Calculated properties

LAK ΔSCF on r²SCAN geometries predicts that an O atom (neighbours Ga at 1.83 Å (which has 4 O), Zn at 1.83 Å (3 O), Zn at 1.94 Å (4 O); 2.72 Å from the defect) at an O vacancy holding one H (charge -1; as H on metal; the missing O was bonded to 1 In, 1 Ga and 2 Zn; nearest metals Ga at 1.9 Å, Zn at 2.4 Å, Zn at 2.5 Å, In at 2.9 Å and Ga at 3.4 Å) in a-InGaZnO4 (cooling rate 270 K/ps) (remark: not checked against measurements; a learned potential made the glass; it may ionize in a larger cell; metals trap two of the electrons, and in HSE06 such forms are almost never as stable as charge +1; without the cell's charged background, about 0.2 eV higher per unit of positive charge) has an O 1s core-level shift (CLS) from the mean O binding energy in the pristine film of 0.41 eV.